First-principles data

Formula  System  Functional  Remark  Result
AlN(101̄0) with 1 ML NH₂ atop surface Al and 1 ML H atop surface N (one per site)  band of the N-H stretch of NH bonded to Al and Mo (one mode per cell) at the reacting site after the step N-H* + MoO2Cl2 → N-MoO2Cl* + HCl, computational cell 0.9 nm² in area  r2SCAN+rVV10  not checked against measurements; the product may have lower forms  infrared intensity (per cell, field normal to the surface) 0.0 km/mol
CH₃CH on Mo/N-terminated β-Mo₂N(001)  -  rev-vdW-DF2  -  shortest bond from adsorbate C to surface Mo 2.27 Å; shortest bond from adsorbate H to surface Mo 1.94 Å; longest C-H bond length within the adsorbate 1.23 Å; C-C bond length within the adsorbate 1.53 Å